At the GGA-PBEsol level, a Sc2TiMnSi2(001) slab in P-4m2, no. 115 (14.1 Å thick) shows a surface energy of 1.2 J/m².
According to GGA-PBEsol, a Fe2Rh3Cu(10-10) slab in P-3m1, no. 164 (7.2 Å thick) (remark: doubtful: the cells may differ in a second way, such as a distortion that only some of them made, so their differences needn't come from the stated change) has a surface energy of 2.4 J/m².
According to GGA-PBEsol, a Cu2InSn(001) slab in Pmmn, no. 59 (14.2 Å thick) has a surface energy of 1.0 J/m².
At the r²SCAN+rVV10 level, a Sc5Si3(101) slab in I4/mcm, no. 140 (7.1 Å thick) shows a surface energy of 1.5 J/m².
At the EAM (force field) level, a Pt2Cu3Al2(11-20) slab in R3m, no. 160 (4.1 Å thick) shows a surface energy of 2.1 J/m².
According to HISS, a La2Rh2Zn(001) slab in C2/c, no. 15 (3.8 Å thick) (remark: doubtful: it includes the strain energy of another functional's geometry) has a surface energy of 1.1 J/m².
At the PET-OMat-S (machine-learned potential) level, an YNiCuSi2(100) slab in I-4m2, no. 119 (9.8 Å thick) shows a surface energy of 1.6 J/m².
According to WC, the (0001) surface of FeCu2Al4 in R-3m (19.7 Å film) (remark: doubtful: it includes the strain energy of another functional's geometry) has a surface energy of 1.6 J/m².
According to PET-OMat-S (machine-learned potential), a Hf2WTiC4(11-20) slab in R3m, no. 160 (6.3 Å thick) has a surface energy of 3.0 J/m².
At the HSE level, a Hf3Ru2Ir(101) slab in P4/mmm, no. 123 (9.2 Å thick) (remark: doubtful: it includes the strain energy of another functional's geometry) shows a surface energy of 2.5 J/m².
At the MACE-MPA-0 (machine-learned potential) level, the (110) surface of TiNi2Cu in P4/mmm (6.4 Å film) shows a surface energy of 1.6 J/m².
At the PET-OMAD-S (machine-learned potential) level, a TaW4Mo(11-20) slab in P-3m1, no. 164 (11.2 Å thick) shows a surface energy of 3.3 J/m².